Simulation summary

At the r2SCAN level, Mn2TiW in Fm-3m, #225 shows a 450 nm reflectance of 60 %, a 550 nm reflectance of 64 %, a 633 nm reflectance of 65 % and a 650 nm reflectance of 64 %.
According to r2SCAN, N2PbTh2 in I4/mmm, #139 has a 450 nm reflectance of 40 %, a 550 nm reflectance of 25 %, a 633 nm reflectance of 16 % and a 650 nm reflectance of 17 %.
According to r2SCAN, Ba2Pd6SnZn in C2/m, #12 has a 450 nm reflectance of 54 %, a 550 nm reflectance of 52 %, a 633 nm reflectance of 51 % and a 650 nm reflectance of 51 %.
At the r2SCAN level, Al5InLa5 in P-6m2, #187 shows a 450 nm reflectance of 58 %, a 550 nm reflectance of 58 %, a 633 nm reflectance of 59 % and a 650 nm reflectance of 59 %.
At the r2SCAN level, Al5Pd6Sc in Cmmm, #65 shows a 450 nm reflectance of 49 %, a 550 nm reflectance of 48 %, a 633 nm reflectance of 51 % and a 650 nm reflectance of 52 %.
According to r2SCAN, Pd3Sr2Zn in P63/mmc, #194 has a 450 nm reflectance of 48 %, a 550 nm reflectance of 51 %, a 633 nm reflectance of 52 % and a 650 nm reflectance of 53 %.
At the r2SCAN level, Sr2Ga5Ge3 in P-4m2 shows a 450 nm reflectance of 64 %, a 550 nm reflectance of 58 %, a 633 nm reflectance of 60 % and a 650 nm reflectance of 60 %.
At the r2SCAN level, AuHf6Sb2 in P-62m, #189 shows a 450 nm reflectance of 48 %, a 550 nm reflectance of 52 %, a 633 nm reflectance of 56 % and a 650 nm reflectance of 57 %.
At the r2SCAN level, Mg9SrZn2 in I41/amd, #141 shows a 450 nm reflectance of 82 %, a 550 nm reflectance of 79 %, a 633 nm reflectance of 80 % and a 650 nm reflectance of 79 %.
At the r2SCAN level, Hf2N3Nb in C2/m, #12 shows a 450 nm reflectance of 69 %, a 550 nm reflectance of 77 %, a 633 nm reflectance of 80 % and a 650 nm reflectance of 81 %.
According to r2SCAN+rVV10, Au5Sb4 in I4/m has a 450 nm reflectance of 65 %, a 550 nm reflectance of 70 %, a 633 nm reflectance of 72 % and a 650 nm reflectance of 72 %.
According to r2SCAN, MgNi4Sn2Y in R-3m, #166 has a 450 nm reflectance of 38 %, a 550 nm reflectance of 50 %, a 633 nm reflectance of 55 % and a 650 nm reflectance of 56 %.
At the r2SCAN level, KTi6S8 in P-3 shows a 450 nm reflectance of 37 %, a 550 nm reflectance of 34 %, a 633 nm reflectance of 42 % and a 650 nm reflectance of 42 %.
According to r2SCAN, DyAsS in Pnma has a 450 nm reflectance of 36 %, a 550 nm reflectance of 44 %, a 633 nm reflectance of 50 % and a 650 nm reflectance of 50 %.
At the r2SCAN level, Fe3NiZr2 in P63/mmc, #194 shows a 450 nm reflectance of 60 %, a 550 nm reflectance of 60 %, a 633 nm reflectance of 62 % and a 650 nm reflectance of 62 %.
According to r2SCAN, Ba2Pd3Zn in Pmm2, #25 has a 450 nm reflectance of 44 %, a 550 nm reflectance of 43 %, a 633 nm reflectance of 43 % and a 650 nm reflectance of 43 %.
At the r2SCAN level, Au2CaGe2 in I4/mmm, #139 shows a 450 nm reflectance of 53 %, a 550 nm reflectance of 45 %, a 633 nm reflectance of 40 % and a 650 nm reflectance of 40 %.
According to r2SCAN, CuGa2In in Cmcm, #63 has a 450 nm reflectance of 83 %, a 550 nm reflectance of 84 %, a 633 nm reflectance of 85 % and a 650 nm reflectance of 85 %.
According to r2SCAN, Co5CuS8 in F-43m, #216 has a 450 nm reflectance of 41 %, a 550 nm reflectance of 42 %, a 633 nm reflectance of 41 % and a 650 nm reflectance of 40 %.
According to r2SCAN, Hf2N6ScTi3 in C2/m, #12 has a 450 nm reflectance of 22 %, a 550 nm reflectance of 66 %, a 633 nm reflectance of 80 % and a 650 nm reflectance of 81 %.
According to r2SCAN, AlRu4Sc3 in Pmmm, #47 has a 450 nm reflectance of 43 %, a 550 nm reflectance of 34 %, a 633 nm reflectance of 42 % and a 650 nm reflectance of 47 %.
According to r2SCAN, La2Mg3Rh2 in C2/m has a 450 nm reflectance of 53 %, a 550 nm reflectance of 55 %, a 633 nm reflectance of 54 % and a 650 nm reflectance of 54 %.
At the r2SCAN level, Pd2PtSb in P4/mmm, #123 shows a 450 nm reflectance of 59 %, a 550 nm reflectance of 63 %, a 633 nm reflectance of 63 % and a 650 nm reflectance of 63 %.
According to r2SCAN, BNiRu2Y in P4/mmm, #123 has a 450 nm reflectance of 50 %, a 550 nm reflectance of 53 %, a 633 nm reflectance of 52 % and a 650 nm reflectance of 52 %.